compound, system, method, calculated pre-reaction bandgap of the thin slab with surface states included [eV], "E_HOMO (slab, vs. vacuum, before reaction) [eV]", pre-reaction slab LUMO (vs. vacuum) [eV], "calculated band gap of the thin slab after the reaction step (surface states included, any gas-phase product removed) [eV]", vacuum-referenced highest occupied level of the reacted slab once any volatile product has desorbed [eV], slab LUMO energy relative to vacuum after the reaction step (any gaseous product removed) [eV]
α-cristobalite SiO2(101) with 4.9 single silanols per nm², "reaction O-GaEt2* + O → O-GaEt(CH2CH2)* + OH (hydrogen abstraction by a radical; following O-H* + GaEt3 → O-GaEt2* + C2H6; the grafted Ga is bonded to one O and one OH of the surface), 1.63 nm² cell", HSE06-D3(BJ)//r2SCAN+rVV10, 5.45, -6.72, -1.28, 2.91, -4.70, -1.80